r2SCAN meta-GGA gives ZnTa2S4 (Pnnm) a formation energy per atom of -1.10 eV atom⁻¹. DFT (PBE) predicts that Al3BC3 (P63/mmc) has a formation energy per atom of -0.09 eV atom⁻¹.